DFT results

compound; space group; system; method; remark; result
La6As3TeSe2; No. 2; neutral La-site vacancy (V_La) (next to 3 As, 1 Se and 2 Te), 36-atom cell, from the pure elements; PET-OMat-S (machine-learned potential); -; formation energy 2.99 eV
Ni4ScMg; No. 216; neutral antisite Sc on the Ni sublattice (Sc_Ni), 24-atom cell; N12-SX; -; density of states within about 0.4 eV of the Fermi level 0.403 states/eV per atom
CoVGe; No. 62; (0 1 0) slab, 3.6 Å film; HSE06 hybrid DFT; doubtful: it includes the strain energy of another functional's geometry; surface energy 2.21 J/m2
Co5Ti6; No. 65; -; SG4; -; density of states within about 0.4 eV of the Fermi level 1.166 states/eV per atom
Ga2Cs2As2O; No. 12; (1 1 0) slab, 11.4 Å film; r2SCAN+D4; -; ionization energy 3.08 eV
FeRaTeO6; No. 149; neutral O-site vacancy (V_O), 27-atom cell; r2SCAN meta-GGA; -; "mean outward shift of the defect site's first shell of neighbours 0.040 Å; largest shift of a host atom 0.281 Å"
GaCu3La2Ge4; No. 115; neutral antisite Ga on the Ge sublattice (Ga_Ge) (site 3 of 3), 30-atom cell; r2SCAN meta-GGA; -; "mean outward shift of the defect site's first shell of neighbours -0.013 Å; largest shift of a host atom 0.050 Å"
CuAuBa; No. 187; Zn dopant on an Au site (Zn_Au), 1 in 8; r2SCAN meta-GGA; doubtful; density of states within about 0.4 eV of the Fermi level 0.427 states/eV per atom
PtMnSe4; No. 10; -; r2SCAN+rVV10; -; bulk modulus 34 GPa
ZrS2Br2; -; sheet; HSE06 hybrid DFT; -; "calculated widest gap near the Fermi level 2.518 eV; calculated gap between filled and empty levels 2.518 eV"
Cr2SbTe6; No. 162; -; r2SCAN meta-GGA; not the ground state; net magnetic moment 0.52 μB/atom
MoW4Nb; No. 38; -; PET-OMat-S (machine-learned potential); -; volume 16.4 Å³/atom
WRu2Zn; Fm-3m; (110) surface, 4.3 Å film; r2SCAN meta-GGA; -; density of states within about 0.2 eV of the Fermi level 0.830 states/eV per atom
Sn3TiS2Se6; No. 156; neutral antisite Se on the S sublattice (Se_S) (site 2 of 2), 36-atom cell; rVV10; -; calculated gap between filled and empty levels 0.026 eV
L12 Ni3Ge; -; Au dopant on a Ni site (Au_Ni), 8.33% Au; r2SCAN meta-GGA; -; density of states within about 0.4 eV of the Fermi level 0.523 states/eV per atom
ZrHfN; No. 156; (11-20) slab, 8.1 Å film; r2SCAN meta-GGA; -; "mean distance to the nearest neighbour 2.148 Å; distance between the film's outermost nuclei 6.476 Å; shortest distance between two atoms 2.068 Å"